Computed values

the BaCO3(001)/hexagonal GaN(10-10) heterojunction was studied in r2SCAN+rVV10 with HSE06 band edges, where its ΔE_v (BaCO3 relative to GaN) equals -1.35 eV and its ΔE_c (BaCO3 relative to GaN) equals 1.71 eV.
Within r2SCAN+rVV10 with HSE06 band edges, the Te(10-10)/BaAu2P4(011) heterojunction is found to have a ΔE_v (Te relative to BaAu2P4) of 0.0187 eV and a ΔE_c (Te relative to BaAu2P4) of -0.336 eV.
Within r2SCAN+rVV10 with HSE06 band edges, the GdTaO4(001)/Cu3NbSe4(110) heterojunction (remark: 4f levels left out) is found to have a ΔE_v (GdTaO4 relative to Cu3NbSe4) of -3.17 eV and a ΔE_c (GdTaO4 relative to Cu3NbSe4) of 0.285 eV.
Pmn21 Cu2ZnSiS4(110) on Pnma Ca2Sn(101) was studied in r2SCAN+rVV10 with HSE06 band edges, where its ΔE_v (Cu2ZnSiS4 relative to Ca2Sn) equals -1.93 eV and its ΔE_c (Cu2ZnSiS4 relative to Ca2Sn) equals 0.395 eV.
the GdGaO3(110)/AlGaN2(010) [wurtzite (10-10)] heterojunction was studied in r2SCAN+rVV10 with HSE06 band edges (remark: 4f levels left out), where its ΔE_v (GdGaO3 relative to AlGaN2) equals -1.15 eV and its ΔE_c (GdGaO3 relative to AlGaN2) equals 0.284 eV.
Within r2SCAN+rVV10 with HSE06 band edges, P21 Te2O5(10-1) on P63/mmc MoTe2(0001) is found to have a ΔE_v (Te2O5 relative to MoTe2) of -2.88 eV and a ΔE_c (Te2O5 relative to MoTe2) of -0.754 eV.
the ilmenite-type CaSnO3(0001)/Li2Te(111) heterojunction was studied in r2SCAN+rVV10 with HSE06 band edges, where its ΔE_v (CaSnO3 relative to Li2Te) equals -2.75 eV and its ΔE_c (CaSnO3 relative to Li2Te) equals -0.866 eV.
the Te(10-10)/BaS(100) heterojunction was studied in r2SCAN+rVV10 with HSE06 band edges, where its ΔE_v (Te relative to BaS) equals 1.32 eV and its ΔE_c (Te relative to BaS) equals -1.34 eV.
Within r2SCAN+rVV10 with HSE06 band edges, the BAs(110)/rhombohedral CuAlO2(01-12) heterojunction is found to have a ΔE_v (BAs relative to CuAlO2) of 1.11 eV and a ΔE_c (BAs relative to CuAlO2) of -0.629 eV.
Within r2SCAN+rVV10 with HSE06 band edges, the La2Si2O7(001)/AlInP2(001) [zincblende (100)] heterojunction, coincidence cell 3 is found to have a ΔE_v (La2Si2O7 relative to AlInP2) of -2.51 eV and a ΔE_c (La2Si2O7 relative to AlInP2) of 2.25 eV.
Within r2SCAN+rVV10 with HSE06 band edges, the BaSe3(100)/tetragonal BaTiO3(110) heterojunction is found to have a ΔE_v (BaSe3 relative to BaTiO3) of 1.87 eV and a ΔE_c (BaSe3 relative to BaTiO3) of 0.447 eV.
Within r2SCAN+rVV10 with HSE06 band edges, the NiTiO3(10-11)/NbBO4(110) heterojunction is found to have a ΔE_v (NiTiO3 relative to NbBO4) of 0.704 eV and a ΔE_c (NiTiO3 relative to NbBO4) of 0.567 eV.